Simulation summary

According to HISS, Sc_{Y} in Al11RuY in C2/m (1/4 substitution) has an electronic DOS in a window of about ±0.4 eV centered on the Fermi energy of 0.334 states/eV per atom.